GaAlB4As6 (Cm) by rev-vdW-DF2 (remark: doubtful: it includes the strain energy of another functional's geometry) → alloy formation enthalpy from the Cm parent compounds GaAl$_5$As$_6$ and GaB$_5$As$_6$ 60.67 meV/atom